According to HSE06, a carbon substitutional on silicon paired with a boron substitutional on silicon in beta-Si3N4 (net spin moment: 2 μB for charge +1, 1 μB for charge 0, metastable defect configuration for charge +1) has a mass-weighted displacement ΔQ between charge states +1 and 0 of 1.27 amu^½ Å and a largest atomic displacement between the +1 and 0 charge states of 0.16 angstrom.
According to HSE06, a chlorine substitutional on carbon paired with a carbon antisite on the silicon site in 4H-SiC [P63mc] (hexagonal C site plus cubic (k) Si site, M(q = +1) = 0 μ_B, M(q = 0) = 1 μ_B) (remark: depends on the cell's size) has a mass-weighted displacement ΔQ between charge states +1 and 0 of 1.49 amu^½ Å and a largest atomic displacement between the +1 and 0 charge states of 0.26 angstrom.
At the r²SCAN level, a tantalum substitutional on hafnium paired with a nitrogen substitutional on oxygen in m-HfO2 (3-coordinate O site, mean O–Hf bond length 2.08 Å, spin-only moments 1 μB (charge +3) and 0 μB (charge +2), charge +2 in a higher-lying local minimum) (remark: one charge is never the lowest (negative U); the pair isn't bound at some charges) shows a mass-weighted displacement ΔQ between charge states +3 and +2 of 2.84 amu^½ Å and a largest atomic displacement between the +3 and +2 charge states of 0.14 angstrom.
According to r²SCAN, a rhenium substitutional on aluminum in wurtzite AlN (net spin moment: 5 μB for charge -1, 4 μB for charge -2, metastable defect configuration for charge -2) has a mass-weighted displacement ΔQ between charge states -1 and -2 of 3.75 amu^½ Å and a largest atomic displacement between the -1 and -2 charge states of 0.24 angstrom.